Computed values

AgSbO3/BaxSr1−xTiO3 (x = 0.5) heterojunction, (001) orientation, at the in-plane lattice constant of Sr0.5Pb0.5TiO3
functional: a dielectric-dependent hybrid + spin-orbit coupling
hole barrier from the first layer into the second: 0.368 eV
calculated first layer's gap: 0.939 eV
calculated second layer's gap: 3.29 eV

BaZrxTi1−xO3 (x = 0.5)/Ba0.5Ca0.5Hf0.5Ti0.5O3 heterojunction, (001) orientation, at the in-plane lattice constant of Ba0.5Ca0.5Hf0.5Ti0.5O3
functional: a dielectric-dependent hybrid + spin-orbit coupling
hole barrier from the first layer into the second: 0.147 eV
calculated first layer's gap: 4.12 eV
calculated second layer's gap: 4.56 eV

LaxY1−xScO3 (x = 0.5)/CaHfxGe1−xO3 (x = 0.5) heterojunction, (001) orientation, at the in-plane lattice constant of SrTiO3
functional: a dielectric-dependent hybrid + spin-orbit coupling
hole barrier from the first layer into the second: 0.747 eV
calculated first layer's gap: 6.37 eV
calculated second layer's gap: 6.90 eV

Ge1−xSnx (x = 0.125)/Si0.21875Ge0.6875Sn0.09375 heterojunction, (001) orientation, at the in-plane lattice constant of Si0.5Ge0.5
functional: HSE06 + spin-orbit coupling
hole barrier from the first layer into the second: 0.250 eV
calculated second layer's gap: 0.531 eV

KTaxSb1−xO3 (x = 0.75)/SrSnO3 heterojunction, (001) orientation, at the in-plane lattice constant of PrScO3
functional: a dielectric-dependent hybrid + spin-orbit coupling
hole barrier from the first layer into the second: 0.282 eV
calculated first layer's gap: 4.00 eV
calculated second layer's gap: 4.33 eV

BaZrO3/BiScO3 heterojunction, (001) orientation, at the in-plane lattice constant of LaInO3
functional: a dielectric-dependent hybrid + spin-orbit coupling
hole barrier from the first layer into the second: -0.821 eV
calculated first layer's gap: 5.27 eV
calculated second layer's gap: 3.42 eV

GaN/AlxGa1−xN (x = 0.375) heterojunction, (10−10) orientation, at the in-plane lattice constant of GaN
functional: HSE06 + spin-orbit coupling
remark: this method failed a lab check: barrier for holes
hole barrier from the first layer into the second: 0.232 eV

SrZrO3/LaxY1−xLuO3 (x = 0.5) heterojunction, (001) orientation, at the in-plane lattice constant of SrZr0.25Sn0.75O3
functional: a dielectric-dependent hybrid + spin-orbit coupling
hole barrier from the first layer into the second: -1.00 eV
calculated first layer's gap: 5.91 eV
calculated second layer's gap: 6.44 eV

Hg0.125Zn0.8125Mg0.0625Te/Al0.5Ga0.5Sb on GaSb(110)
functional: HSE06 + spin-orbit coupling
hole barrier from the first layer into the second: -0.494 eV
calculated first layer's gap: 1.62 eV
calculated second layer's gap: 1.15 eV

In0.3125Al0.25Ga0.4375As/Si1−xGex (x = 0.96875) heterojunction, (110) orientation, at the in-plane lattice constant of GaAs
functional: HSE06 + spin-orbit coupling
hole barrier from the first layer into the second: -0.545 eV
calculated first layer's gap: 1.29 eV
calculated second layer's gap: 0.720 eV

β-(InxGa1−x)2O3 (x = 0.25)/β-Al0.25In0.25Ga1.5O3 heterojunction, (−201) orientation, at the in-plane lattice constant of β-Al0.25In0.25Ga1.5O3
functional: a dielectric-dependent hybrid + spin-orbit coupling
remark: this method failed a lab check: barrier for holes
hole barrier from the first layer into the second: 0.157 eV

β-(AlxGa1−x)2O3 (x = 0.125)/β-(AlxGa1−x)2O3 (x = 0.375) heterojunction, (−201) orientation, at the in-plane lattice constant of β-Al0.25Ga1.75O3
functional: a dielectric-dependent hybrid + spin-orbit coupling
remark: this method failed a lab check: barrier for holes
hole barrier from the first layer into the second: 0.104 eV

ZnO/Mg0.0625Cd0.1875Zn0.75O heterojunction, (10−10) orientation, at the in-plane lattice constant of ZnO
functional: HSE06 + spin-orbit coupling
remark: this method failed a lab check: barrier for holes
hole barrier from the first layer into the second: 0.0136 eV

In0.1875Al0.5625Ga0.25N/AlxGa1−xN (x = 0.1875) heterojunction, (10−10) orientation, at the in-plane lattice constant of GaN
functional: HSE06 + spin-orbit coupling
remark: this method failed a lab check: barrier for holes
hole barrier from the first layer into the second: -0.0906 eV

InxAl1−xP (x = 0.5)/GaP1−xSbx (x = 0.4375) heterojunction, (001) orientation, at the in-plane lattice constant of GaAs
functional: HSE06 + spin-orbit coupling
hole barrier from the first layer into the second: -1.08 eV
calculated first layer's gap: 2.20 eV
calculated second layer's gap: 1.34 eV

K0.5Ag0.5NbO3/SrTiO3 on SrTiO3(001)
functional: a dielectric-dependent hybrid + spin-orbit coupling
hole barrier from the first layer into the second: 0.256 eV
calculated first layer's gap: 2.59 eV
calculated second layer's gap: 3.45 eV